First-principles data

Pb8S2Te5Se [P2/m] by HSE => formation energy referenced to the R-3m phases of Pb₄SSe₃ and Pb₄STe₃ 4.796 meV/atom
Pb4STe2Se [C2/m] by HSE => formation energy referenced to the R-3m phases of Pb₄SSe₃ and Pb₄STe₃ 4.048 meV/atom